Q: What does DFT (r2SCAN) give for the N-N pair (NSe–NSe) in 2H-WSe2 (P6_3/mmc, no. 194) (2H polytype, at the measured lattice, charge 0, Cs symmetry, local vibrational mode: the 7th highest of 8, mostly of atoms other than the defect's N and N, in a phonon gap)?
A: The greater of the fractional contributions to the mode kinetic energy from the 2 W neighbours 2.00 Å away from the N of the defect is 0.12, the kinetic energy fraction of the mode localized on the smaller contributor of the 2 W neighbors at 2.00 Å from the defect N is 0.11, the largest single-atom fractional contribution to the mode kinetic energy among the 3 W neighbors 2.02 Å away from the N of the defect is 0.10, the squared amplitude of the normalized mass-weighted eigenvector on a nearby Se atom (larger value of 2 such atoms) is 0.09, the modal KE fraction (nearby Se, lower value of 2) is 0.08 and the 2nd highest kinetic energy distribution (KED) fraction among the 3 tungsten atoms 2.02 Å from the defect's nitrogen is 0.06.

Q: What does DFT (r2SCAN) give for the N-H pair (N_P–H_i) in zinc-blende InP (F-43m, no. 216) (charge +1, C3v symmetry, local vibrational mode: the 2nd highest of 4, a bend or wag of H across its bond to N, 2-fold degenerate)?
A: The kinetic energy distribution (KED) fraction for the H atom in the defect is 0.92 and the kinetic energy distribution (KED) fraction for the N atom in the defect is 0.08.

Task: estimate the DFT (r2SCAN) result for P on Si's site next to a vacancy of Zr in ZrSiO4 (I41/amd) (charge -1, C1 symmetry, local vibrational mode: the 3rd highest of 3 found about its light atoms, in a phonon gap).
Answer: modal KE fraction (O neighbor, 1.48 Å from defect O) 0.38, kinetic energy fraction of the mode localized on a Si atom near the defect 0.27, kinetic energy distribution (KED) fraction for the O atom in the defect 0.19 and fraction of the mode's kinetic energy on a Si atom 1.71 Å from the defect's O atom 0.02

Q: What does DFT (r2SCAN) give for the As-B pair (AsGa–BGa) in ZB GaAs (charge +1, Cs symmetry, local vibrational mode: the 2nd highest of 3)?
A: The kinetic energy distribution (KED) fraction for the B atom in the defect is 0.93, the kinetic energy distribution (KED) fraction for the more strongly contributing of 2 As atoms located 2.17 Å from the defect B is 0.03, the fractional contribution to the mode's kinetic energy from the smaller contributor of 2 arsenic atoms 2.17 Å from the defect's boron is 0.02 and the displacement angle θ relative to ⟨110⟩ (defect B) is 1 degrees.

Task: estimate the DFT (r2SCAN) result for the O-vacancy pair (OAs–VAl) in zinc-blende AlAs (F-43m, no. 216) (charge 0, C3v symmetry, local vibrational mode: the highest of 5, 2-fold degenerate) (remark: the ground state's spin is unsure).
Answer: kinetic energy distribution (KED) fraction for the O atom in the defect 0.75, proportion of the vibrational mode's kinetic energy carried by an Al neighbour 1.92 Å away from the O of the defect (greatest share of 3 such neighbours) 0.07, mode kinetic energy fraction on Al at 1.92 Å from the defect O atom (2nd highest value among 3 such neighbors) 0.07 and kinetic energy distribution (KED) fraction for the 3rd most contributing of 3 Al atoms located 1.92 Å from the defect O 0.07

Task: estimate the DFT (r2SCAN) result for the C-F pair (CAl–FO) in corundum (Al2O3) (charge +3, C1 symmetry, local vibrational mode: the highest of 3).
Answer: kinetic energy distribution (KED) fraction for the C atom in the defect 0.75, kinetic energy distribution (KED) fraction for the more strongly contributing of 2 O atoms located 1.30 Å from the defect C 0.12, fractional contribution to the mode's kinetic energy from the smaller contributor of 2 oxygen atoms 1.30 Å from the defect's carbon 0.09 and polar angle θ of the displacement relative to c (defect C) 90 degrees

Task: estimate the DFT (r2SCAN) result for B on Ge's site next to interstitial O in zinc-blende SiGe (F-43m) (an ordered alloy, charge -1, Cs symmetry, local vibrational mode: the 3rd highest of 11, an asymmetric Si-B-Si stretch).
Answer: kinetic energy distribution (KED) fraction for the B atom in the defect 0.80, greater of the fractional contributions to the mode kinetic energy from the 2 Si neighbours 2.10 Å away from the B of the defect 0.10, kinetic energy fraction of the mode localized on the smaller contributor of the 2 Si neighbors at 2.10 Å from the defect B 0.08 and displacement angle θ relative to ⟨110⟩ (defect B) 4 degrees

Task: estimate the DFT (r2SCAN) result for P on Ge's site next to a vacancy of Ge in alpha-quartz GeO2 (P3121) (charge -1, C1 symmetry, local vibrational mode: the 6th highest of 6 found about its light atoms, mostly of atoms other than the defect's P and O, in a phonon gap) (remark: further local modes may be missing).
Answer: squared amplitude of the normalised mass-weighted eigenvector on one O atom at a distance of 1.59 Å from the defect P 0.30, squared amplitude of the normalised mass-weighted eigenvector on one O atom at a distance of 1.56 Å from the defect P 0.26, kinetic energy fraction of the mode localized on a Ge atom near the defect 0.08, kinetic energy distribution (KED) fraction for the P atom in the defect 0.08, squared amplitude of the normalised mass-weighted eigenvector on one O atom at a distance of 1.46 Å from the defect P 0.04 and squared amplitude of the normalised mass-weighted eigenvector on one O atom at a distance of 1.60 Å from the defect P 0.04

Task: estimate the DFT (r2SCAN) result for the Sc-Be pair (Sc_Ga–Be_i) in wurtzite GaN (P6_3mc, no. 186) (charge +2, Cs symmetry, local vibrational mode: the 5th highest of 7, in a phonon gap).
Answer: kinetic energy distribution (KED) fraction for the Be atom in the defect 0.30, squared amplitude of the normalised mass-weighted eigenvector on one N atom at a distance of 1.63 Å from the defect Be 0.23, squared amplitude of the normalised mass-weighted eigenvector on one N atom at a distance of 1.67 Å from the defect Be 0.13, squared amplitude of the normalised mass-weighted eigenvector on one N atom at a distance of 1.68 Å from the defect Be 0.11, kinetic energy fraction of the mode localized on a Sc atom near the defect 0.07 and fraction of the mode's kinetic energy on a Ga atom 2.28 Å from the defect's Be atom 0.05

Q: What does DFT (r2SCAN) give for the B-B pair (BSi–BSi) in 4H-SiC (4H polytype, charge -1, C1 symmetry, local vibrational mode: the highest of 5, mostly of atoms other than the defect's B and B, in a phonon gap)?
A: The fraction of the mode's kinetic energy on a C atom 1.65 Å from the defect's B atom is 0.33, the fraction of the mode's kinetic energy on a C atom 1.67 Å from the defect's B atom is 0.15, the kinetic energy fraction of the mode localized on a C atom near the defect is 0.06, the fraction of the mode's kinetic energy on a C atom 1.66 Å from the defect's B atom is 0.06 and the fraction of the mode's kinetic energy on a C atom 1.75 Å from the defect's B atom is 0.04.

Q: What does DFT (r2SCAN) give for the Ge-N pair (GeY–NO) in cubic Y2O3 (Ia-3, no. 206) (charge +1, C1 symmetry, local vibrational mode: the 3rd highest of 4) (remark: may lie within the host's longitudinal optical band)?
A: The squared amplitude of the normalised mass-weighted eigenvector on one O atom at a distance of 2.85 Å from the defect N is 0.22, the kinetic energy distribution (KED) fraction for the N atom in the defect is 0.12, the squared amplitude of the normalised mass-weighted eigenvector on one O atom at a distance of 3.01 Å from the defect N is 0.12, the fraction of the mode's kinetic energy on a Ge atom 1.86 Å from the defect's N atom is 0.06, the kinetic energy fraction of the mode localized on an O atom near the defect is 0.02 and the squared amplitude of the normalised mass-weighted eigenvector on one O atom at a distance of 3.03 Å from the defect N is 0.02.

Q: What does DFT (r2SCAN) give for the N-Si pair (NO–SiAl) in rhombohedral AlLaO3 (R-3c, no. 167) (charge +4, C1 symmetry, local vibrational mode: the 5th highest of 5 found about its light atoms)?
A: The kinetic energy distribution (KED) fraction for the N atom in the defect is 0.45, the squared amplitude of the normalised mass-weighted eigenvector on one O atom at a distance of 1.45 Å from the defect N is 0.17, the squared amplitude of the normalised mass-weighted eigenvector on one O atom at a distance of 1.47 Å from the defect N is 0.12, the kinetic energy distribution (KED) fraction for the Si atom in the defect is 0.08, the proportion of the vibrational mode's kinetic energy carried by an O neighbour 1.60 Å away from the Si of the defect (greatest share of 3 such neighbours) is 0.08 and the mode kinetic energy fraction on O at 1.60 Å from the defect Si atom (2nd highest value among 3 such neighbors) is 0.04.

Task: estimate the DFT (r2SCAN) result for F on O's site next to N on O's site in hexagonal La2O3 (P-3m1) (charge -2, at a 6-fold site of O and a 4-fold site of O, C1 symmetry, local vibrational mode: the only one) (remark: may lie within the host's longitudinal optical band).
Answer: kinetic energy distribution (KED) fraction for the N atom in the defect 0.69, kinetic energy fraction of the mode localized on an O atom near the defect 0.07, squared amplitude of the normalised mass-weighted eigenvector on one O atom at a distance of 3.08 Å from the defect F 0.06 and polar angle θ of the displacement relative to c (defect N) 85 degrees

Q: What does DFT (r2SCAN) give for the B-Zr pair (BAl–ZrAl) in w-AlN (charge +1, C1 symmetry, local vibrational mode: the 2nd highest of 3 found about its light atoms, mostly of atoms other than the defect's B, in a phonon gap) (remark: the structure may be metastable in r2SCAN; the defect has a further local mode, which wasn't calculated)?
A: The kinetic energy distribution (KED) fraction for the more strongly contributing of 2 N atoms located 1.67 Å from the defect B is 0.20, the squared amplitude of the normalised mass-weighted eigenvector on one N atom at a distance of 1.64 Å from the defect B is 0.12, the squared amplitude of the normalised mass-weighted eigenvector on one N atom at a distance of 1.71 Å from the defect B is 0.11, the fractional contribution to the mode's kinetic energy from the smaller contributor of 2 nitrogen atoms 1.67 Å from the defect's boron is 0.07, the kinetic energy distribution (KED) fraction for the B atom in the defect is 0.05 and the kinetic energy fraction of the mode localized on a Zr atom near the defect is 0.02.

Task: estimate the DFT (r2SCAN) result for Si on Ga's site next to interstitial H in zinc-blende GaP (F-43m) (charge 0, C3v symmetry, local vibrational mode: the 4th highest of 4, mostly of atoms other than the defect's H and Si, in a phonon gap).
Answer: fraction of the mode's kinetic energy on a P atom 2.62 Å from the defect's Si atom 0.64, squared amplitude of the normalised mass-weighted eigenvector on a nearby Ga atom (highest value among 3 such atoms) 0.08, squared amplitude of the normalised mass-weighted eigenvector on a nearby Ga atom (2nd largest value among 3 such atoms) 0.08 and mode kinetic energy fraction on the 3rd-largest contributor of 3 nearby Ga atoms 0.08

Q: What does DFT (r2SCAN) give for the B-H pair (B_Be–H_i) in wurtzite BeO (charge 0, Cs symmetry, local vibrational mode: the 2nd highest of 3, a bend or wag of H across its bond to B)?
A: The kinetic energy distribution (KED) fraction for the H atom in the defect is 0.96 and the polar angle θ of the displacement relative to c (defect H) is 90 degrees.

Task: estimate the DFT (r2SCAN) result for the Ag-Al pair (AgZn–AlZn) in wurtzite ZnO (P6_3mc, no. 186) (charge +1, C1 symmetry, local vibrational mode: the 5th highest of 8, in a phonon gap).
Answer: squared amplitude of the normalised mass-weighted eigenvector on one O atom at a distance of 1.75 Å from the defect Al 0.28, kinetic energy fraction of the mode localized on an O atom near the defect 0.18, kinetic energy distribution (KED) fraction for the Al atom in the defect 0.10, squared amplitude of the normalised mass-weighted eigenvector on one O atom at a distance of 1.79 Å from the defect Al 0.09, kinetic energy distribution (KED) fraction for the more strongly contributing of 2 O atoms located 1.80 Å from the defect Al 0.07 and fractional contribution to the mode's kinetic energy from the smaller contributor of 2 oxygen atoms 1.80 Å from the defect's aluminum 0.07

Task: estimate the DFT (r2SCAN) result for C replacing O (CO) in rock-salt MgO (charge +4, C3v symmetry, local vibrational mode: the 2nd highest of 2, 2-fold degenerate).
Answer: kinetic energy distribution (KED) fraction for the C atom in the defect 0.66, proportion of the vibrational mode's kinetic energy carried by an O neighbour 1.47 Å away from the C of the defect (greatest share of 3 such neighbours) 0.06, mode kinetic energy fraction on O at 1.47 Å from the defect C atom (2nd highest value among 3 such neighbors) 0.06, kinetic energy distribution (KED) fraction for the 3rd most contributing of 3 O atoms located 1.47 Å from the defect C 0.06, largest single-atom fractional contribution to the mode kinetic energy among the 3 Mg neighbors 2.14 Å away from the C of the defect 0.03 and 2nd highest kinetic energy distribution (KED) fraction among the 3 magnesium atoms 2.14 Å from the defect's carbon 0.03

Q: What does DFT (r2SCAN) give for Ag on Cd's site next to Na on Cd's site in zinc-blende CdTe (F-43m) (charge 0, Cs symmetry, local vibrational mode: the highest of 4 found about its light atoms) (remark: may lie within the host's longitudinal optical band)?
A: The kinetic energy fraction of the mode localized on a Cd atom near the defect is 0.04 and the displacement angle θ relative to ⟨110⟩ (defect Na) is 2 degrees.